Computed values

Hf3Ge2 (P4/mbm), uniaxial [110] strain of +3.6% by PBEsol => V/N 18.6 Å³/atom
WReTe4 (P-6m2) by LDA => formation enthalpy 0.04 eV per atom